Within RPBE//rev-vdW-DF2, AlH2(N(CH3)2) adsorbed on Al/Cu-terminated η2-CuAl(001) (axes b < c < a) (remark: the same calculation in rev-vdW-DF2 missed its lab check) is found to have an adsorption energy E<sub>ads</sub> (negative = bound) of -1.61 eV and a formation energy referenced to solid Al and gas-phase CH<sub>4</sub>, NH<sub>3</sub> and H<sub>2</sub> of 1.16 eV.
Within optB88-vdW//rev-vdW-DF2, SiCl2I2 adsorbed on Si-terminated HfSi(210) (axes b < c < a) (remark: the same calculation in rev-vdW-DF2 missed its lab check; a pose with a barely broken bond is lower; some starts fell apart, so it may be short-lived) is found to have an adsorption energy E<sub>ads</sub> (negative = bound) of -2.41 eV and a formation energy relative to HCl(g), SiH<sub>4</sub>(g), HI(g) and H<sub>2</sub>(g) of -5.36 eV.
Within r2SCAN+rVV10//rev-vdW-DF2, RuCl₃ adsorbate on RuSi(110) in the CsCl structure, terminated by both Ru and Si, carrying 14.4 preadsorbed Si per nm² (supercell area of 0.97 nm²) (remark: the same calculation in rev-vdW-DF2 missed its lab check on clean surfaces; the surface itself rearranges; the layer rearranges into a higher form than its reference, and a lower one may exist; an adsorbed state may be short-lived) is found to have an adsorption energy E<sub>ads</sub> (negative = bound) of -5.16 eV and a shift in adsorption energy vs. the clean surface (positive if weaker) of -0.93 eV.
Ru(EtCp)(dmpd) adsorbed on Ru(10-15) precovered with 1.2 dmpd per nm² (1.69 nm² cell, dmpd: 2,4-dimethylpentadienyl) was studied in optB88-vdW//rev-vdW-DF2 (remark: the same calculation in rev-vdW-DF2 missed its lab check on clean surfaces), where its adsorption energy E<sub>ads</sub> (negative = bound) equals -2.13 eV and its shift in adsorption energy vs. the clean surface (positive if weaker) equals 2.05 eV.
Sn(NMe2)4 adsorbed on bare GaAs(110) (0.74 intact molecules per nm²) was studied in ωB97M-V//r2SCAN+rVV10 (remark: the same calculation in r2SCAN+rVV10 missed its lab check; partly dissociated, with a bond stretched by over 18%), where its adsorption energy (negative if bound) equals -2.21 eV.
N2 adsorbed on Mo(321) precovered with 12.6 NH per nm² (1.11 nm² cell) was studied in r2SCAN+rVV10//rev-vdW-DF2 (remark: the same calculation in rev-vdW-DF2 missed its lab check on clean surfaces), where its adsorption energy E<sub>ads</sub> (negative = bound) equals -0.76 eV and its shift in adsorption energy vs. the clean surface (positive if weaker) equals 1.27 eV.
CO-precovered Ir(111) (7.8 CO per nm²) with adsorbed O<sub>3</sub> (1.03 nm² of surface per periodic cell) was studied in optB88-vdW//rev-vdW-DF2 (remark: the same calculation in rev-vdW-DF2 missed its lab check on clean surfaces; the layer rearranges into a higher form than its reference, and a lower one may exist; an adsorbed state may be short-lived; it may split as it lands), where its adsorption energy E<sub>ads</sub> (negative = bound) equals -2.40 eV and its shift in adsorption energy vs. the clean surface (positive if weaker) equals 0.33 eV.
Within ωB97M-V//r2SCAN+rVV10, GaEt3 adsorbed on Si(110), with one H on each top Si atom (0.80 intact molecules per nm²) (remark: not checked against measurements) is found to have an adsorption energy (negative if bound) of -0.68 eV.
OH adsorbed on α-quartz SiO2(0001) with 9.7 F per nm² (coverage 0.70 per nm², intact) was studied in HSE06-D3//r2SCAN+rVV10 (remark: not checked against measurements), where its adsorption energy (negative if bound) equals -0.19 eV.
Within RPBE//rev-vdW-DF2, Cl adatom on Al/Rh-terminated RhAl(110) with 4.9 AlCl per nm² preadsorbed (1.01 nm² of surface per periodic cell) (remark: the same calculation in rev-vdW-DF2 missed its lab check on clean surfaces; an adsorbed state may be short-lived) is found to have an adsorption energy E<sub>ads</sub> (negative = bound) of -2.61 eV and a shift in adsorption energy vs. the clean surface (positive if weaker) of 0.39 eV.
Within ωB97M-V//r2SCAN+rVV10, EtSH adsorbed on bare α-Al2O3(1-102) (0.82 intact molecules per nm²) (remark: not checked against measurements; at best metastable, as a reacted form is lower in r2SCAN+rVV10) is found to have an adsorption energy (negative if bound) of -1.26 eV.
BH<sub>3</sub> adsorbate on Rh(111) predosed with 1.3 hfac per square nanometre (1.57 nm² cell, hfac: hexafluoroacetylacetonate) was studied in r2SCAN+rVV10//rev-vdW-DF2 (remark: the same calculation in rev-vdW-DF2 missed its lab check on clean surfaces; the slab's lower magnetic state isn't used), where its adsorption energy E<sub>ads</sub> (negative = bound) equals -3.05 eV.
AlH3(N(CH3)3) adsorbed on Al-terminated Al3Ti(110) precovered with 3.6 CH3CH(CH3)O per nm² (1.4 nm² of surface per periodic cell) was studied in optB88-vdW//rev-vdW-DF2 (remark: the same calculation in rev-vdW-DF2 missed its lab check on clean surfaces; the layer rearranges into a higher form than its reference, and a lower one may exist), where its adsorption energy E<sub>ads</sub> (negative = bound) equals -0.80 eV and its shift in adsorption energy vs. the clean surface (positive if weaker) equals 0.59 eV.